First-principles data

TaNbAsP in No. 25, titanium substituting for niobium (TiNb) (next to 6 P), with 12.5% titanium by PBE => length of lattice vector a 3.392 Å, b 3.401 Å, unit-cell parameter c 11.63 Å, average nearest-neighbor distance at the 6-coordinate dopant site 2.546 Å, change in cell volume per atom -0.107 %
(100)-oriented IrGa3 surface in No. 136, 16.2 Å thick by PBEsol => near-Fermi-level density of states (DOS, window half-width ≈ 0.2 eV) 0.328 states/eV per atom
tantalum pentoxide in No. 65 by mBJ => calculated widest band gap in the vicinity of the Fermi level 3.522 eV, calculated gap between the highest occupied and lowest unoccupied levels 3.522 eV [expt.: Ta2O5 (phase not stated): band gap = 3.9 eV]
ordered Al0.75In0.25Sb in No. 215, tin substituting for antimony (SnSb), sublattice concentration 1/16 by revPBE (remark: doubtful: it includes the strain energy of another functional's geometry) => energy of substitution 1.0 eV
MgScGaO4 in No. 74, neutral vacant magnesium site (VMg), 28-atom supercell, referenced to the pure elements by PBEsol => ΔEf 9.0 eV
TaWMo2N4 in No. 156, neutral vacant nitrogen site (VN) (next to 1 Mo and 3 W), supercell size: 32 atoms by PBE => near-Fermi-level density of states (DOS, window half-width ≈ 0.4 eV) 0.607 states/eV per atom
orthorhombic silicon diselenide, neutral native selenium interstitial (Se_i), (100) biaxial strain ε = +1.5%, 36-atom cell, Se-rich limit by PBEsol+D3(BJ) (remark: doubtful: it includes the strain energy of another functional's geometry) => ΔEf 0.3 eV
(010)-oriented cotunnite-type barium chloride surface, 9.3 Å thick by PBE0@PBE => calculated band-gap energy 7.1 eV
HfCl4 in P2/c by HSE06 => calculated band-gap energy 5.2 eV
(11-20)-oriented BAlNP surface in No. 160, 9.5 Å thick by PBEsol => calculated band-gap energy 0.9 eV
Sn2SSe in Pmn21, Al substituting for Sn (next to 3 Se), 12.5% Al by LDA (remark: doubtful) => M_tot per cell 0.382 Bohr magnetons, largest on-site spin moment 0.206 Bohr magnetons
ordered Al1.5In4.5S7 in No. 6 by r²SCAN (remark: doubtful: it includes the strain energy of another functional's geometry) => E_form -0.8 eV/atom